First-principles data

At the transition-state theory on optB88-vdW//r²SCAN+rVV10 level, RuO4 adsorbed on a full inhibitor layer of butyltrihydroxysilane (bound by Si(nBu)(OH)3 → SiC4H11O3* + H*; 2.8 per nm²), less one molecule per cell, on methyl-terminated amorphous SiO2 with residual OH (2.8 Si-CH3 and 1.4 OH per nm²), a model of SiOCH (in-plane cell area 1.45 nm²) (remark: not checked against measurements; one patch of a glass that a learned potential made; the slab may have a lower form; with estimated vibrations) shows an activation energy for molecular desorption from the Arrhenius equation at 250 °C of 0.72 eV, a log10 k_des (k_des in s⁻¹) for desorption of the intact molecule at 150 °C of 6.8, a log10 k_des (k_des in s⁻¹) for desorption of the intact molecule at 250 °C of 8.4 and a log10 k_des (k_des in s⁻¹) for desorption of the intact molecule at 350 °C of 9.5.